We ran RPBE//r²SCAN+rVV10 on the reaction HCl(g) → HCl(surface, split or whole) on mono-H-terminated Ge(100)-(2×1) (one H bonded to each dimer atom) following adsorption of 0.8 HCl per nm² (1.28 nm² cell) (remark: r2SCAN+rVV10 missed its lab check on metals; a rebuilt layer, which a real surface needn't reach) and found that its mean reaction energy between zero coverage and this coverage is -0.22 eV.